When the splitting of adsorbed SiBr3Cl into adsorbed SiBr2Cl and one bromine adatom on the silicon-terminated (210) face of TiSi (axis lengths b < c < a) is calculated with r2SCAN+rVV10//rev-vdW-DF2 (remark: the same calculation in rev-vdW-DF2 missed its lab check; the saddle is mainly another motion than the bond's breaking), the intrinsic activation energy of the surface step, from the adsorbed reactant is 0.23 eV and the TS energy vs. gas-phase reactant is -0.52 eV.

When the Cl-transfer step from adsorbed SiCl(CH3)2 to the Cu(111) surface, SiCl(CH3)2* → Si(CH3)2* + Cl* is calculated with optB88-vdW//rev-vdW-DF2 (remark: the same calculation in rev-vdW-DF2 missed its lab check), the intrinsic activation energy of the surface step, from the adsorbed reactant is 0.31 eV.